Computed values

| Compound | Space group | System | Theory | Remark | Result |
|---|---|---|---|---|---|
| corundum (Al2O3) | - | nitrogen-on-oxygen substitution, net spin 1 μB at charge +4 and 0 μB at charge +3 | DD-r2SCAN | it has rearranged away from the named sites; the same atoms are lower as another defect; an unsure charge correction; such barriers missed their lab check, and real ones can be far lower | classical capture barrier from the configuration-coordinate curves (hole capture at charge +3) 0.06 eV; Marcus capture barrier (hole capture at charge +3) 0.06 eV |
| polar orthorhombic HfO2 | Pca21 | oxygen self-interstitial, net spin 1 μB at charge -1 and 0 μB at charge -2 | r2SCAN | one charge is never the lowest (negative U); such barriers missed their lab check, and real ones can be far lower | classical capture barrier from the configuration-coordinate curves (electron capture at charge -1) 0.66 eV |
| beta-Ga2O3 | - | beryllium-on-gallium substitution, on the Ga site with 4 O neighbours at a mean 1.84 Å, net spin 2 μB at charge +1 and 1 μB at charge 0 | r2SCAN | the same atoms are lower as another defect; one charge would lose its carrier to a band; the host also self-traps holes; from an extrapolated curve; such barriers missed their lab check, and real ones can be far lower | classical capture barrier from the configuration-coordinate curves (hole capture at charge 0) 0.20 eV; Marcus capture barrier (hole capture at charge 0) 0.21 eV |
| zinc blende SiC | - | interstitial nitrogen atom, net spin 0 μB at charge +1 and 1 μB at charge 0 | DD-r2SCAN | the spin is unsure; a lower electronic state was found; such barriers missed their lab check, and real ones can be far lower | classical capture barrier from the configuration-coordinate curves (electron capture at charge +1) 0.48 eV; Marcus capture barrier (electron capture at charge +1) 0.55 eV; classical capture barrier from the configuration-coordinate curves (hole capture at charge 0) 0.40 eV; Marcus capture barrier (hole capture at charge 0) 0.26 eV |
| anatase TiO2 | I41/amd | vacant titanium site, net spin 1 μB at charge -3 and 0 μB at charge -4 | HISS | one charge is never the lowest (negative U); the host also self-traps holes; from an extrapolated curve; such barriers missed their lab check, and real ones can be far lower | classical capture barrier from the configuration-coordinate curves (hole capture at charge -4) 0.00 eV |
| diamond cubic Si | - | substitutional bismuth dopant neighboring an interstitial nickel atom, net spin 0 μB at charge +1 and 1 μB at charge 0 | HISS | the pair isn't bound at some charges; depends on the cell's size; such barriers missed their lab check, and real ones can be far lower | classical capture barrier from the configuration-coordinate curves (electron capture at charge +1) 0.07 eV; Marcus capture barrier (electron capture at charge +1) 0.03 eV |